Computed values

r2SCAN+D3(BJ)-ATM predicts that a neutral Nb-on-Y antisite defect in YNbSn (P4/nmm, no. 129) (24-atom simulation cell) has a DOS within ~0.4 eV of EF of 0.713 states/eV per atom.
SCAN+rVV10 predicts that a S-for-Te substitution in 1T-HfTe2 (P-3m1, no. 164) (1-in-18 replacement) has a DOS within ~0.4 eV of EF of 0.205 states/eV per atom.
r2SCAN+D3(BJ) gives a Hf-for-Nb substitution (site 3 of 3) in 4Ha-NbSe2 (1-in-12 replacement) a DOS within ~0.4 eV of EF of 0.693 states/eV per atom.
DFT-r2SCAN predicts that Mo2Ru2CN (Pm) has a DOS within ~0.4 eV of EF of 0.577 states/eV per atom.
DFT-r2SCAN predicts that BaSrCaLaTe4 (P2/m, no. 10) has a DOS within ~0.4 eV of EF of 0.384 states/eV per atom, a G_VRH of 23.16 GPa, an E_Hill of 58.20 GPa, an energy of mixing ΔE_mix (reference states: Ba2CaLaTe4 and Sr2CaLaTe4, both in space group P2/m) of 5.791 meV per atom, a Hill-averaged Poisson ratio of 0.257 and a longitudinal sound speed in the polycrystalline material of 3.693 km s⁻¹.
vdW-DF2 predicts that a Co-for-Cu substitution in Ba2IrCuO6 (Fm-3m, no. 225) (1-in-4 replacement) has a DOS within ~0.4 eV of EF of 0.731 states/eV per atom, a near-EF spin polarization of -0.38 %, a net spin magnetic moment per cell of 12.58 μ_B and a largest local spin magnetic moment μ_spin of 2.631 μ_B.
r2SCAN+rVV10 predicts that a neutral Ir vacancy in CaIr2In7 (I4/mmm) (30-atom cell) has a DOS within ~0.4 eV of EF of 0.436 states/eV per atom.
v2-sregTM predicts that a neutral F vacancy in K2AgCuF6 (I4/mmm) (30-atom cell) has a DOS within ~0.4 eV of EF of 0.319 states/eV per atom.